formula & symmetry & method & remark & magnetic moment [μB per atom] \\
\hline
trigonal SrRhTeO$_{6}$ & P312 & r²SCAN & the magnetic order is undecided & 0.11 \\
dhcp Sm & P63/mmc & r²SCAN & 4f moments left out; the magnetic order is undecided & 0.00 \\
hexagonal Zr$_{2}$NbAlB$_{8}$ & P6/mmm & r²SCAN & - & 0.00 \\
tetragonal K$_{2}$Nb$_{5}$O$_{9}$ & P4/mmm & r²SCAN & - & 0.00 \\
cubic Ba$_{3}$GaO & Pm$\bar{3}$m & r²SCAN & - & 0.15 \\
triclinic silver manganese phosphate (AgMnPO$_{4}$) & P$\bar{1}$ & r²SCAN+U & - & 0.00 \\
Gd7InMo12O48 & Cm & r²SCAN & the magnetic order is undecided & 0.10 \\
tetragonal Cu$_{3}$BSe$_{4}$ & I$\bar{4}$2m & r²SCANh & - & 0.00 \\
monoclinic LaPtCuSn$_{2}$ & P2$_{1}$/m & r²SCAN & - & 0.00 \\
hexagonal Ba$_{2}$Al$_{2}$I & P6$_{3}$/mmc & r²SCAN & - & 0.00 \\
orthorhombic Cu$_{5}$Si$_{2}$ & Cmcm & r²SCAN & - & 0.00 \\
IrP3O9 & P-1 & HSE06 & - & 0.00 \\
NaGeTaO5 & C2/c & r²SCAN & - & 0.00 \\
orthorhombic CaB$_{2}$C$_{6}$ & Cccm & r²SCAN & - & 0.00 \\
CuRhSnS4 & P4122 & r²SCAN+rVV10 & - & 0.00 \\
GeSiSe3 & P21/c & vdW-DF3-opt2 & - & 0.00 \\
TlAl16Sb15O48 & R3 & optB86b-vdW & - & 0.00 \\
rhombohedral Tb$_{4}$CuS$_{3}$ & R$\bar{3}$m & r²SCAN & 4f moments left out & 0.00 \\
orthorhombic AcPt$_{2}$In & Pnma & r²SCAN & - & 0.00 \\
monoclinic Pt$_{11}$AlGe$_{24}$ & P2/m & r²SCAN & - & 0.00 \\
tetragonal KCaAs & P4/nmm & r²SCAN+rVV10 & - & 0.00 \\
monoclinic ZrNbTe$_{4}$ & C2/m & rev-vdW-DF2 & - & 0.00 \\
monoclinic CaSc$_{2}$Te$_{4}$ & P2/m & r²SCAN+rVV10 & - & 0.00 \\
Rb3HgI5 & I4/mcm & HSEsol & - & 0.00 \\
triclinic MnGa$_{2}$ & P$\bar{1}$ & r²SCAN & - & 0.00 \\
cubic ThIr$_{2}$ & Fd$\bar{3}$m & r²SCAN & - & 0.00 \\
cubic Hf$_{6}$Co$_{7}$Al$_{16}$ & Fm$\bar{3}$m & r²SCAN+rVV10 & - & 0.22 \\
cubic FeRh$_{7}$ & P4$_{3}$32 & r²SCAN & - & 0.00 \\
tetragonal Mg$_{2}$Pt$_{3}$In & P4/mmm & r²SCAN+rVV10 & - & 0.00 \\
Hf2Rh3In2 & R3m & r²SCAN & - & 0.00 \\
CTGS (calcium tantalum gallium silicate) & - & r²SCAN+rVV10 & - & 0.00 \\
alpha-osmium tetraphosphide & P2$_{1}$/c & r²SCAN+rVV10 & - & 0.00 \\